First-principles data

compound; symmetry; functional; remark; result
ordered Mg0.5Zn0.5SiP2; I-4, No. 82; Boltzmann equation in r2SCAN; -; "ratio of the best direction's lattice thermal conductivity to the worst's at 300 K by the Boltzmann equation in r2SCAN 1.01; lattice thermal conductivity in its worst direction at 300 K by the Boltzmann equation in r2SCAN 19.44 W/(m K); mean width of the phonons, as a share of their frequency, in r2SCAN at 300 K 0.7 %; mean lattice thermal conductivity at 300 K by the Boltzmann equation in r2SCAN 19.48 W/(m K)"
antiperovskite Er3TlC; -; Boltzmann equation in r2SCAN; "without scattering by electrons; metallic, and in good metals electrons carry most of the heat; the lattice part leaves out scattering by electrons, so may be too high"; "ratio of the best direction's lattice thermal conductivity to the worst's at 300 K by the Boltzmann equation in r2SCAN 1.00; lattice thermal conductivity in its worst direction at 300 K by the Boltzmann equation in r2SCAN 5.26 W/(m K); mean lattice thermal conductivity in r2SCAN at 300 K 5.26 W/(m K)"